With r2SCAN meta-GGA, we obtain for Sc6S5 (C2/m) a net moment of 0.00 μB per atom.
Calculations on Co2RhS4 (Imma) with r2SCAN meta-GGA yield a largest atomic moment of 2.07 μB, a magnetisation of 0.00 T and a lead of parallel spins over the best other order of -107 meV per magnetic atom.
Calculations on RbTl2Bi (Fm-3m) with r2SCAN+rVV10 yield a bulk modulus of 27 GPa.
Calculations on SnVO4 (P2/c) with HSE06 hybrid DFT yield a net moment of 0.00 μB per atom.
Calculations on Cs2AgMnCl6 (I4/mmm) with HSE06 hybrid DFT yield an energy of formation of -1.52 eV per atom.
With r2SCAN meta-GGA, we obtain for Ba2Sr(CO3)3 (P63mc) a net moment of 0.00 μB per atom.
With r2SCAN meta-GGA, we obtain for MnIr8 (I4/mmm) a shear modulus of 211 GPa and a Young's modulus of 522 GPa.
With r2SCAN meta-GGA, we obtain for Ba6Ga5N (R-3c) a shear modulus of 17 GPa and a Young's modulus of 44 GPa.